Calculated properties

We ran HSE06 ΔSCF on r²SCAN+rVV10 geometries on a surface Hf atom (bonded to 6 O, and to C of the adsorbate; 1.3 Å below the adsorbate-free surface's top heavy atom; one of 3 alike) beside intact adsorbed MgCp2 on clean m-HfO2(-111) (surface coverage 0.76 nm⁻²) (remark: its lab check passed, but had no case like this; partly dissociated, with a bond stretched by over 18%; less sure for a transition metal in a compound) and found that its ΔEB(Hf 4f7/2) relative to the substrate line is 0.10 eV.
When the band of the rock of CH2 bonded to C and Zn (one mode per cell) at the reacting site after the step ZnEt2 → ZnEt* + Et* on bare (111)-oriented Rh (A_cell = 1.0 nm²) is calculated with r²SCAN+rVV10 (remark: the product may have lower forms), the fraction of the band's vibrational character from the assigned motion is 63 %.
When Cl diffusion along the Σ17 (530)[001] symmetric tilt grain boundary in bcc Mo is calculated with r2SCAN (remark: this method missed its lab check), the activation energy for diffusion along [001] (including any defect formation energy) is 1.55 eV, the activation energy for diffusion along [3-50] (including any defect formation energy) is 2.33 eV, the activation energy difference relative to bulk diffusion, along the easiest direction is -1.52 eV and the activation energy in the easiest direction minus the bulk value, plus the segregation energy is -3.56 eV.
We ran RPBE//r²SCAN+rVV10 on the etch step (*N)(*O)2Si(NH2) + H2O(g) → (*N)(*O)2Si(OH) + NH3(g) (H2O replacing NH2) on Si2N2O (amorphous, surface groups per nm²: 1.7 NH2, 3.4 OH, 3.4 NH) (attack on the 1.71 Å bond of the Si with pre-reaction bonds to O (1.63, 1.64 Å) and N (1.71, 1.72 Å), in a cell of 1.18 nm²) (remark: not checked against measurements; one patch of a glass that a learned potential made; one site of one small amorphous model; the surface is metastable, as it has a lower form) and found that its adsorption energy ΔE_ads of the unreacted species (more negative = more strongly bound) is -0.28 eV and its reaction energy from separated reactants to separated products at the most favorable site found is -0.48 eV.
When the gas-phase DEA reaction WF2Cl4 + e⁻ → WFCl4⁻ + F is calculated with CCSD(T)//ωB97X-D3(BJ) (remark: not checked against measurements; some of this molecule's thresholds have a large triples correction), the reaction threshold energy from thermochemistry at 0 K is 0.60 eV.
We ran r²SCAN+rVV10 on the band of the C-H stretch of CH bonded to two C, Pt and Ru (4 modes per cell) at the reacting site after the step Pt(MeCp)Me3 → C9H15Pt* + H* (Pt(MeCp)Me3 dissociates at a C-H bond of the ring's methyl) on bare (0001)-oriented Ru (A_cell = 1.0 nm²) (remark: not checked against measurements; the product may have lower forms) and found that its absolute IR intensity A per cell (E-field perpendicular to the surface) is 0.6 km/mol.
We ran HSE06 on r²SCAN+rVV10 geometries on sphalerite-structure GaN:Cr (4.17 at.% of cations) (relaxed lattice parameters and positions (zero stress), one Ga46Cr2N48 SQS, no configurational averaging) (remark: not checked against measurements) and found that its ΔE relative to wurtzite is 20.1 meV per formula unit.
We ran r2SCAN on C at the Rh(111)/β-Si3N4(0001) coincidence interface (most stable site, solute coverage 1 atom per 1.56 nm², 25:3 coincidence cell, 30° rotation, Si3N4 strained 2% and 2%) (remark: an idealized interface, with no sites tried inside the Si3N4) and found that its Hirshfeld magnetic moment of the carbon solute is 0.00 μ_B.